Computed values

Hf2Ti4ZnAl (I4/mmm, No. 139); r2SCAN; density: 7.59 g/cm³; energy above competing phases: 56 meV/atom; cohesive energy: 4.73 eV/atom; states at Fermi level: 1.01 per eV per atom
MgZn2AlN3 (P2/m, No. 10); r2SCAN; density: 4.69 g/cm³; cohesive energy: 3.90 eV/atom
MnBO3 (C2/c, No. 15); r2SCAN+U; density: 4.14 g/cm³
KTiSe2 (R-3m, No. 166); PBEsol; density: 4.43 g/cm³; states at Fermi level: 0.47 per eV per atom
SnTaSe2 (P63/mmc); r2SCAN+rVV10; density: 8.17 g/cm³; energy above competing phases: 4 meV/atom; cohesive energy: 5.00 eV/atom; states at Fermi level: 0.29 per eV per atom
ordered BaW0.5Mo0.5O3 (Fm-3m, No. 225), ISPIN = 1; r2SCAN; density: 8.16 g/cm³; cohesive energy: 6.09 eV/atom; states at Fermi level: 0.455 per eV per atom
Cs2CeF6 (P-3m1, No. 164); PBE; density: 4.29 g/cm³; cohesive energy: 4.79 eV/atom
TeO3 (P6322), no spin; r2SCAN; density: 6.65 g/cm³; cohesive energy: 3.55 eV/atom [measured: TeO3 (R-3c): density 5.07 g/cm³]
NaSrFe2O6 (P4/mmm, No. 123); r2SCAN; density: 4.96 g/cm³; cohesive energy: 4.74 eV/atom; states at Fermi level: 0.261 per eV per atom
Rb6(O2)Br4 (R-3c, No. 167); r2SCAN+rVV10; density: 3.48 g/cm³; energy above competing phases: 80 meV/atom; cohesive energy: 3.02 eV/atom
rutile manganese(II) fluoride (P42/mnm, No. 136); PBE; density: 3.81 g/cm³; cohesive energy: 4.41 eV/atom [measured: density 3.98 g/cm³ (single crystal), cohesive energy 4.44 eV per atom (heats of formation)]
Mg2Hf2Ta2O11 (C2/m), no spin; PBE; density: 6.90 g/cm³; cohesive energy: 6.96 eV/atom
(CNCl)(CCl4) (P3m1, No. 156); r2SCAN+D4; density: 1.63 g/cm³; energy above competing phases: 200 meV/atom
inverse perovskite Ba3PbO (Pm-3m, No. 221); PBE; density: 6.28 g/cm³; energy above competing phases: -45 meV/atom; cohesive energy: 3.73 eV/atom; states at Fermi level: 0.04 per eV per atom
rock-salt silver bromide; r2SCAN+rVV10; density: 6.60 g/cm³; energy above competing phases: -143 meV/atom [measured: density 6.47 g/cm³ (single crystal, 293 K)]
EuIr5 (P6/mmm, No. 191); r2SCAN; density: 17.65 g/cm³; energy above competing phases: 131 meV/atom; cohesive energy: 6.46 eV/atom; states at Fermi level: 1.34 per eV per atom
CsBaCl3 (Pnma); PBE; density: 3.31 g/cm³; energy above competing phases: 10 meV/atom; cohesive energy: 3.75 eV/atom
Ba3Fe4MoO12 (R3); r2SCAN+U; density: 6.14 g/cm³; energy above competing phases: 96 meV/atom
TlAgTe2 (I-4m2, No. 119); PBE; density: 7.01 g/cm³; energy above competing phases: 59 meV/atom; cohesive energy: 2.44 eV/atom; states at Fermi level: 0.13 per eV per atom
LiTiVO4 (Imma, No. 74); r2SCAN; density: 3.92 g/cm³; cohesive energy: 6.08 eV/atom
PTeCl (P63mc); r2SCAN+D4; density: 4.30 g/cm³; energy above competing phases: 180 meV/atom
filled skutterudite LaRh4P12; r2SCAN; density: 5.75 g/cm³; energy above competing phases: 95 meV/atom; cohesive energy: 4.62 eV/atom; states at Fermi level: 0.59 per eV per atom
Cs2LiSbS4 (Fddd, No. 70); PBE; density: 3.12 g/cm³; cohesive energy: 3.14 eV/atom
CoNi2Sn4 (C2/m, No. 12); r2SCAN; density: 8.76 g/cm³; energy above competing phases: 47 meV/atom; cohesive energy: 3.94 eV/atom; states at Fermi level: 0.50 per eV per atom
Cu7O8 (Fm-3m); r2SCAN; density: 5.22 g/cm³; cohesive energy: 3.99 eV/atom; states at Fermi level: 0.35 per eV per atom
CuCd2GaTe4 (I-42m, No. 121); r2SCAN; density: 5.79 g/cm³; energy above competing phases: 25 meV/atom; cohesive energy: 2.68 eV/atom
La2MnO2Cl4 (P-4m2, No. 115); r2SCAN+rVV10; density: 4.43 g/cm³; energy above competing phases: 52 meV/atom; cohesive energy: 5.43 eV/atom
CsLiCdTe2 (I-4m2, No. 119); r2SCAN; density: 4.88 g/cm³; energy above competing phases: -41 meV/atom
Ta9C8O2 (R-3m); r2SCAN+rVV10; density: 13.66 g/cm³; energy above competing phases: 90 meV/atom; cohesive energy: 8.48 eV/atom; states at Fermi level: 0.23 per eV per atom
KPbLuF6 (Amm2, No. 38); PBE; density: 6.50 g/cm³; cohesive energy: 4.83 eV/atom
SrNiRh (Imma, No. 74); r2SCAN; density: 7.75 g/cm³; cohesive energy: 4.10 eV/atom; states at Fermi level: 0.70 per eV per atom
AgAsF6 (R-3m); r2SCAN; density: 4.88 g/cm³; energy above competing phases: -111 meV/atom; cohesive energy: 3.45 eV/atom